Simulation summary

## AlZr<sub>2</sub>SiGe in Imm2
DFT (r2SCAN) results
density: 5.833 g/cm³
mean distance to the nearest neighbour: 2.606 Å
lattice constant a: 3.869 Å
lattice constant b: 7.939 Å
lattice constant c: 5.748 Å
mean distance from the Zr site to its 8 nearest neighbours: 2.875 Å

## HfZr<sub>3</sub>CN<sub>3</sub> in P4mm
DFT (r2SCAN) results
density: 8.617 g/cm³
mean distance to the nearest neighbour: 2.278 Å
lattice constant a: 3.253 Å
lattice constant c: 9.216 Å
mean distance from the Zr site to its 6 nearest neighbours: 2.305 Å